crystal	symmetry	case	method	remark	result	measured
KAlSiSe4	I222	-	r2SCAN+rVV10	-	formation energy -1.02 eV per atom	-
Al1 Mn2 Rh2	I4/mmm, no. 139	-	DFT (r2SCAN)	-	magnetic moment 0.00 μB per atom	-
Ba4 Bi2 O1	I4mm, no. 107	-	hybrid DFT (HSE06)	-	calculated least direct gap 1.07 eV	-
Fe2 Rh1	P-3m1, no. 164	j: 0.9, double counting: fixed, bands: r2scan, kelvin: 600	r2SCAN+DMFT at 600 K with J = 0.9 eV and a fixed double counting, paramagnetic	-	paramagnet's gap by DMFT 0.0 eV; paramagnet's largest lasting local moment along one axis by DMFT 2.66 μB; largest instantaneous local moment along one axis by DMFT 2.86 μB	-
O5 Ru1 Sr3	Pcca, no. 54	-	DFT (r2SCAN)	the magnetic order is undecided	largest atomic moment 1.10 μB; magnetisation 0.18 T; size of the spin polarisation at Fermi level 100 %; lead of parallel spins over the best other order 0.0 meV per magnetic atom	-
Ca1 Nb2 O8 Th1	C2, no. 5	-	DFT (r2SCAN)	-	density 6.22 g/cm³; energy above competing phases 1 meV/atom; cohesive energy 7.03 eV/atom	Ca1 Nb2 O8 Th1 (monoclinic, C2/c): density = 6.18 g/cm³ (powder)
PtO2(NO2)(NO3)	P21/m	-	r2SCAN+rVV10	-	formation energy -0.29 eV per atom	-
As2 Ba1 Ge6 In2	R-3m, no. 166	-	DFT (r2SCAN)	-	formation energy -0.33 eV per atom	-